Calculated properties

| Formula | System | Theory | Remark | Increase in Gibbs energy at 25 °C across the pair of points setting the barrier in ωB97M-V [kJ mol⁻¹] |
|---|---|---|---|---|
| aqueous InCl2(H2O)-PH2 + OH⁻ reaction (In–P cleavage, InP cluster model) | hydrolysis in 1 M etchant with 3 extra explicit solvent waters | B3LYP-D4/C-PCM | this method missed its lab check; the metal has fewer neighbors than in many solids, so may react far more easily than its film; the metal may hold too few waters; ωB97M-V's barriers on metals are below measured ones | 99.8 |
| Si–Sn bond oxidation by peracetic acid in water (SiH2(OH)–SnH3 cluster model of SiGeSn) | 3 additional explicit water molecules, 1 M etchant, stepwise oxidation | B3LYP-D4/C-PCM | this method missed its lab check | 67.9 |
| aqueous-phase oxidation of SiH(SiH3)(OH)-SiH3 (a model cluster for silicon) by HO2⁻ at the Si-Si bond | 3 additional explicit water molecules, 1 M etchant, stepwise oxidation | B3LYP-D4/C-PCM | this method missed its lab check | 39.0 |
| water attack on cluster-modeled SiGe (SiH2F-GeH3) with Si-Ge bond rupture in aqueous solution | associative pathway in pure water, 3 extra explicit H2O | B3LYP-D4/C-PCM | this method missed its lab check; ωB97M-V's barriers for Ge and SiGe are far above those from measured etch rates | 80.5 |